r²SCAN run on Mo5Cr in Cmmm finished: D(EF) = 0.45 per eV per atom
r²SCAN+rVV10 run on La4SnAs2Se in P2/m finished: ⟨q_Bader⟩(La) = 1.60 e, ⟨q_Bader⟩(Sn) = -1.61 e, ⟨q_Bader⟩(As) = -1.71 e, ⟨q_Bader⟩(Se) = -1.39 e